rVV10 predicts that AsSeF [P2_1/m] has a hole mass (harmonic mean over directions) of 0.428 m_e, a shear modulus (Hill average) of 11.51 GPa, a Young's modulus (Hill average) of 29.47 GPa and a Poisson's ratio (Hill average) of 0.280.
DFT-LDA gives Y2S2Se [Immm] (remark: doubtful) a hole mass (harmonic mean over directions) of 0.605 m_e.